DFT results

| Compound | Case | Functional | Remark | Areal density of Pb(film)–O(electrode) contacts [per nm²] | Shortest contact distance between film Pb and electrode O atoms [Å] | Average length of interfacial contacts between Pb atoms of the film and O atoms of the electrode [Å] | Areal density of Pb(film)–Ru(electrode) contacts [per nm²] | Shortest contact distance between film Pb and electrode Ru atoms [Å] | Average length of interfacial contacts between Pb atoms of the film and Ru atoms of the electrode [Å] |
|---|---|---|---|---|---|---|---|---|---|
| shorted ferroelectric capacitor whose RuO₂(101) electrodes meet the P4mm PbZr₀.₅Ti₀.₅O₃(001) film with their O planes | 11 cation planes thick, ending in PbO, ordered alloy, rutile RuO2 strained to fit the film, single domain, at the interface that the polarization points toward | r²SCAN+rVV10 | not checked against measurements; the electrode is strained by up to 5.5%; an interface reacted; the film reconstructed here | 8.4 | 2.26 | 2.36 | 8.4 | 2.83 | 3.22 |